When rhombohedral DyScTe₂ (space group R-3m) is calculated with PBEsol, the density of states within about 0.2 eV of the Fermi level is 1.622 states/eV per atom, the mean Fermi velocity is 1.619 10⁵ m/s, the spin polarisation near the Fermi level is -66.61 % and the largest spin moment on one atom is 4.389 μB.
We ran PBE on rhombohedral Zr₃Mo₃Bi₂ (space group R32) (remark: doubtful) and found that its density of states within about 0.2 eV of the Fermi level is 0.630 states/eV per atom.
When monoclinic HfTi₂IrSi₄ (space group Pm) (+2.4% (001) biaxial strain) is calculated with PBE, the density of states within about 0.2 eV of the Fermi level is 0.513 states/eV per atom, the energy relative to the unstrained cell is 11.20 meV/atom and the mean in-plane stress, positive in tension is 4.955 GPa.
When NbWCr2N2 (space group P4mm) is calculated with r2SCAN, the density of states within about 0.2 eV of the Fermi level is 0.373 states/eV per atom.
We ran LDA on tetragonal TaSbSe₅ (space group I4mm) and found that its density of states within about 0.2 eV of the Fermi level is 0.439 states/eV per atom.
We ran PBE on rhombohedral Hf₂CN (space group R-3m) (+3% (11-20) biaxial strain, out-of-plane dimension fixed) and found that its density of states within about 0.2 eV of the Fermi level is 0.238 states/eV per atom, its mean Fermi velocity is 8.610 10⁵ m/s, its energy relative to the unstrained cell is 39.26 meV/atom and its mean in-plane stress, positive in tension is 16.26 GPa.
We ran PBEsol on rhombohedral Sn₂Si₃C₄Ge (space group R3m) (+1% (0001) biaxial strain) and found that its density of states within about 0.2 eV of the Fermi level is 0.099 states/eV per atom, its energy relative to the unstrained cell is 2.669 meV/atom and its mean in-plane stress, positive in tension is 2.999 GPa.
We ran vdW-DF-cx on monoclinic ordered NbAs₀.₂₅P₀.₇₅ (space group C2) (remark: doubtful) and found that its density of states within about 0.2 eV of the Fermi level is 0.116 states/eV per atom.
We ran AM05 on hexagonal CrN (space group P6₃/mmc) (remark: doubtful) and found that its density of states within about 0.2 eV of the Fermi level is 0.735 states/eV per atom and its mean Fermi velocity is 3.519 10⁵ m/s.
We ran PBEsol on Ni (space group P63/mmc) and found that its density of states within about 0.2 eV of the Fermi level is 1.759 states/eV per atom, its mean Fermi velocity is 2.110 10⁵ m/s, its spin polarisation near the Fermi level is -80.18 % and its largest spin moment on one atom is 0.634 μB. In the lab, Ni (fcc, Fm-3m) shows an ordered moment of 0.6 μB (for Ni, 0 K, neutron diffraction).
We ran PBEsol on cubic ZrNbCl₆ (space group Fm-3m) and found that its density of states within about 0.2 eV of the Fermi level is 0.625 states/eV per atom.
When monoclinic Si₂CGe (space group Cm) is calculated with LDA, the density of states within about 0.2 eV of the Fermi level is 0.394 states/eV per atom.
When tetragonal TiNbB₂ (space group P4/mmm) is calculated with LDA (VWN)+SOC, the density of states within about 0.2 eV of the Fermi level is 0.359 states/eV per atom and the mean Fermi velocity is 6.573 10⁵ m/s.
When orthorhombic MgScGe₂ (space group Amm2) (+0.8% (001) biaxial strain) is calculated with LDA, the density of states within about 0.2 eV of the Fermi level is 0.457 states/eV per atom and the mean Fermi velocity is 4.158 10⁵ m/s.
When hexagonal ordered Sn₀.₅Ge₀.₅ (space group P6₃mc) is calculated with LDA, the density of states within about 0.2 eV of the Fermi level is 0.041 states/eV per atom.
When hexagonal HfTiWC (space group P-6m2) is calculated with PW91, the density of states within about 0.2 eV of the Fermi level is 0.985 states/eV per atom.
We ran PBE on cubic MgAuSn (space group F-43m) (lattice fixed to that of MgCuSn) and found that its density of states within about 0.2 eV of the Fermi level is 0.319 states/eV per atom and its mean Fermi velocity is 10.64 10⁵ m/s.
We ran LDA on monoclinic ordered PdGe₀.₅Si₀.₅ (space group P2₁) and found that its density of states within about 0.2 eV of the Fermi level is 0.302 states/eV per atom.
We ran r2SCAN on hexagonal CoCu (space group P-6m2) (-0.8% (11-20) biaxial strain) and found that its density of states within about 0.2 eV of the Fermi level is 0.589 states/eV per atom, its mean Fermi velocity is 4.883 10⁵ m/s, its spin polarisation near the Fermi level is -54.10 % and its largest spin moment on one atom is 1.927 μB.
When tetragonal ZrTaC₂ (space group P4/mmm) is calculated with r2SCAN, the density of states within about 0.2 eV of the Fermi level is 0.269 states/eV per atom, the mean Fermi velocity is 7.950 10⁵ m/s, the shear modulus (Hill average) is 209.9 GPa, the Young's modulus (Hill average) is 504.7 GPa, the elastic constant C11 is 541.2 GPa and the elastic constant C12 is 174.4 GPa.
We ran PBE on an atomically thin sheet of TaWS₄ (in-plane εxx = εyy = +1.2%) and found that its density of states within about 0.2 eV of the Fermi level is 0.384 states/eV per atom, its energy relative to the unstrained cell is 4.500 meV/atom and its mean in-plane stress, positive in tension is 1.861 N/m.
When hexagonal VMoS₂Se₂ (space group P-6m2) is calculated with LDA, the density of states within about 0.2 eV of the Fermi level is 0.492 states/eV per atom, the spin polarisation near the Fermi level is -2.99 % and the largest spin moment on one atom is 0.295 μB.
When orthorhombic Au₃Pd (space group Pmmn) (lattice fixed to that of Au₃In) is calculated with LAK, the density of states within about 0.2 eV of the Fermi level is 0.299 states/eV per atom.
When orthorhombic GeSi₄C₄Sn (space group Imm2) (-1% (001) biaxial strain) is calculated with PBE, the density of states within about 0.2 eV of the Fermi level is 0.095 states/eV per atom, the energy relative to the unstrained cell is 2.485 meV/atom and the mean in-plane stress, positive in tension is -2.995 GPa.
When cubic HfAs (space group Fm-3m) is calculated with PBE, the density of states within about 0.2 eV of the Fermi level is 0.469 states/eV per atom, the mean Fermi velocity is 8.138 10⁵ m/s, the shear modulus (Hill average) is 59.58 GPa, the Young's modulus (Hill average) is 154.5 GPa, the elastic constant C11 is 314.0 GPa and the elastic constant C12 is 33.17 GPa.
We ran PBEsol on trigonal AgAuO₂ (space group P-3m1) and found that its density of states within about 0.2 eV of the Fermi level is 0.594 states/eV per atom and its mean Fermi velocity is 2.686 10⁵ m/s.
When an atomically thin sheet of VSSe (in-plane εxx = εyy = -0.5%) is calculated with LDA, the density of states within about 0.2 eV of the Fermi level is 0.770 states/eV per atom and the largest spin moment on one atom is 0.000 μB.
When hexagonal NbReS₄ (space group P-6m2) is calculated with vdW-DF, the density of states within about 0.2 eV of the Fermi level is 0.755 states/eV per atom.
When Hg2AsF (space group R3m) (at 4 GPa) is calculated with PBE, the density of states within about 0.2 eV of the Fermi level is 0.198 states/eV per atom and the mean Fermi velocity is 5.136 10⁵ m/s.
We ran PBE on tetragonal TiNbC₂ (space group P4/mmm) and found that its density of states within about 0.2 eV of the Fermi level is 0.320 states/eV per atom and its mean Fermi velocity is 6.259 10⁵ m/s.
When GaVCSn (space group P3m1) is calculated with vdW-DF-cx, the density of states within about 0.2 eV of the Fermi level is 0.623 states/eV per atom, the mean Fermi velocity is 2.567 10⁵ m/s, the spin polarisation near the Fermi level is 10.88 % and the largest spin moment on one atom is 0.199 μB.
When hexagonal ScAgGe (space group P-62m) is calculated with PBEsol, the density of states within about 0.2 eV of the Fermi level is 0.191 states/eV per atom.